We ran the RPA on parting layers (on PBEsol's orbitals, with r2SCAN+D4's spacing and relaxation) on monoclinic lithium tellurite (C2/c) and found that its RPA interlayer binding energy is 9.2 meV/Å^2.
When the (01-12) surface of Pt9Ag17Sb (R3m) is calculated with r2SCAN, the surface formation energy is 1.22 J/m2.